Calculated properties

Compound & Symmetry & Functional & Result & expt. \\
\hline
Pt2Ag3Au4 & C2/m & DFT-r2SCAN & modulus of rigidity 35.9 GPa; E 100 GPa; ν 0.39; D_calc 16.4 g/cm3; bulk modulus −V(∂P/∂V) 155 GPa; universal elastic anisotropy index 1.1 & - \\
BaSr3Ca2Mo2O12 & R3m & DFT-r2SCAN & average volume per atom 14.3 Å³/atom & - \\
CaPdPt2 & R-3m & DFT-r2SCAN & bulk modulus B_0 150 GPa & - \\
OsClF3 & P-1 & r2SCAN+rVV10 & VB1–VB2 splitting in the spin channel of the VBM 0.03 eV & - \\
YS2Br2 & P-1 & r2SCAN+rVV10 & theoretical electronic band gap 1.72 eV & - \\
C10H6N2O4Se2 & P21/c & r2SCAN+rVV10 & average electron effective mass 5.40 m_e & - \\
3R-tungsten diselenide & - & r2SCAN shifted to the HSE06 gap + SOC & n_⊥c (λ = 589 nm) 4.45; refractive index at 589 nm for light polarized along c 3.24 & WSe2 (2H, P63/mmc): refractive index 4.35 (single crystal, in the basal plane, 298 K, long-wavelength limit, interference fringes); WSe2 (P63/mmc): refractive index 4.5 \\
HfNi2Cu & I4/mmm & DFT-r2SCAN & density of states at the Fermi energy including spin-orbit interaction 0.39 per eV per atom; SOC-corrected cohesive energy 5.11 eV per atom & - \\
ScAm3O6 & R-3 & DFT-r2SCAN & valence-band hole effective mass within the ab plane 7.5 m_e; m_h* (∥ c) 26 m_e & - \\
ZrPdAl5 & P4/mmm & DFT-r2SCAN & average volume per atom 17.1 Å³/atom & - \\
Zr4CSb2As & P-3m1 & DFT-r2SCAN & CIE 1976 lightness 77; CIELAB a* (+ red, − green) 2; colour coordinate b* 6; chroma (C*_ab) 6 & - \\
Mg3Fe4Mo6O24 & P-1 & r2SCAN+U & magnetic moment per atom 0.00 μ_B/atom & - \\